| Crystal | Space group | observed | Theory | E_form [eV per atom] |
|---|---|---|---|---|
| AuGaPdZn | P4/nmm | - | r2SCAN meta-GGA | -0.3 |
| Ce3N4Th | Pm-3m | - | r2SCAN meta-GGA | -1.7 |
| Ho2NiTe2 | P-4m2 | - | r2SCAN meta-GGA | -1.1 |
| AlGaO3 | Pna21 | - | DFT (PBEsol) | -2.5 |
| Ga2Ni4Y | P42/mnm | - | r2SCAN meta-GGA | -0.4 |
| LiAuSb | F-43m | - | r2SCAN meta-GGA | -0.5 |
| vanadium diarsenide | C2/m | - | r2SCAN meta-GGA | -0.4 |
| Al2CuNi | Fm-3m | - | r2SCAN meta-GGA | -0.5 |
| Ba2C6MgN6O6 | R-3 | - | r2SCAN meta-GGA | -1.3 |
| RbS2Y | R-3m | - | r2SCAN meta-GGA | -2.2 |
| MgTeO4 | I41md | - | r2SCAN meta-GGA | -1.7 |
| Au3CsLa2Si3 | P-6m2 | - | DFT (PBE) | -0.6 |
| CaThF6 | P-6m2 | - | r2SCAN meta-GGA | -4.3 |
| AgLi3Te2 | Ia-3 | - | r2SCAN meta-GGA | -0.9 |
| CuSe3I | Pmna | - | r2SCAN+rVV10 | -0.1 |
| PbO2 | P-3m1 | PbO2 (P42/mnm): formation enthalpy -270.06 kJ/mol (298 K) | optB86b-vdW | -0.8 |